DFT results

Q: What does r2SCAN on r2SCAN+rVV10 geometries give for a surface Pd atom (bonded to 9 Pd, and to N of the adsorbate; 0.2 Å above the adsorbate-free surface's top heavy atom; one of 2 alike) beside the adsorbed product of the step Ti(NMe2)4 → Ti(NMe2)3* + NMe2* on clean Pd(111) surface (at a coverage of 0.95/nm²) (remark: the product may have lower forms)?
A: The Bader charge of Pd (ground state) is 0.12 e, the Bader charge of Pd (with the core hole, counting its charge) is 0.27 e and the range of the initial-state Pd 3d5/2 shifts over the like atoms (highest less lowest) is 0.34 eV.

Task: estimate the DFT-r2SCAN result for one excess Pd atom in hydrogenated a-SiN at 20 at.% H (in charge state 0, mean value across supercells) (remark: the glass is a bond-switching model).
Answer: Bader charge of Pd (at the transition state of migration) -0.07 e, net spin moment (at the transition state of migration) 0.0 μB, distance from Pd to its nearest atom (at the transition state of migration) 1.90 Å and strain energy of the glass (at the transition state of migration) 0.84 eV

Task: estimate the DFT-r2SCAN result for Pd migration by the vacancy mechanism in Os (P63/mmc) (on Os's site, paired with a vacancy of Os).
Answer: Bader charge of Pd (at the transition state) -0.18 e, magnetic moment of Pd (at the transition state) 0 μB, relaxation volume (at the transition state) -0.1 Å³ and shortest Pd-Os distance (at the transition state) 2.69 Å

Task: estimate the DFT-r2SCAN result for an added Pd atom in VN (P-6m2) (having taken the site of one V, which it pushed off).
Answer: Bader charge of Pd 0.17 e, magnetic moment of Pd 0 μB, relaxation volume 23.1 Å³, shortest Pd-N distance 1.96 Å and shortest Pd-V distance 2.14 Å